First-principles data

rev-vdW-DF2//r2SCAN+rVV10 predicts that the etch step (*N)(*O)2Si(NH2) + HF(g) + NH3(g) → (*O)2SiF(NH2) + *NH + NH3(g) (HF breaking the Si-N back bond, with NH3 as the proton's relay) on amorphous Si2N2O surface bearing 1.7 NH2 groups, 3.4 OH groups and 3.4 NH groups per square nanometer (at the Si that starts bonded to O at 1.63, O at 1.64, N at 1.71 and N at 1.72 Å, whose 1.72 Å bond breaks, 1.18 nm² cell) (remark: r2SCAN+rVV10 missed its lab check on barriers; a higher saddle may lie on the way; its edge-sharing tetrahedra may be unusually reactive; one patch of a glass that a learned potential made; one site of one small amorphous model; the surface is metastable, as it has a lower form) has a ΔE_TS vs. isolated reactants of -0.33 eV and an activation energy E_a of the reverse reaction from an intermediate of 0.99 eV.